Simulation summary

DFT (r2SCAN) predicts that CuBiTe2 (R-3m) has an a of 4.245 Å, a c of 20.69 Å, a crystallographic density D_x of 8.141 g/cm^3, a mean nearest-neighbour distance of 2.929 Å, a d_min(Bi–first shell) of 3.155 Å and a maximum first-shell bond length around bismuth of 3.155 Å.
PET-MAD-S 1.6 (machine-learned potential) gives Hf4ZrCN4 (R3m) (under biaxial strain of -1% in the (0001) plane) an average volume per atom of 11.8 A^3/atom.
DFT (PBE) predicts that Hf2NbN3 (Immm) has an average DOS within approximately ±0.2 eV of the Fermi level of 0.314 states/eV per atom.
DFT (r2SCAN) gives rutile GeO2 (under biaxial strain of +1.5% in the (001) plane) a calculated direct gap E_g,dir of 2.125 eV. As measured, unstrained GeO2 (rutile, P42/mnm) has a band gap of 4.68 eV.
DFT (r2SCAN) gives Y2WO6 (Cmce) (remark: doubtful) a m_h* (harmonic average over directions) of 1.556 m_0.
PET-OMat-S (machine-learned potential) predicts that Cd3Hg2S2Te3 (Cm) (-3% biaxial strain in the (001) plane) has an elastic strain energy of 8.019 meV/atom and an average in-plane stress (tensile positive) of -1.365 GPa.
DFT (PBEsol) predicts that BaSrCa2Sn2 (Pmn21) (+1.8% shear strain between [001] and [100]) has an elastic strain energy of 0.909 meV/atom and a shear component of the stress tensor of 0.459 GPa.
rSCAN predicts that Pb2HfTiO6 (P4/mmm) (external pressure of 2.5 GPa) has a calculated direct gap E_g,dir of 1.987 eV.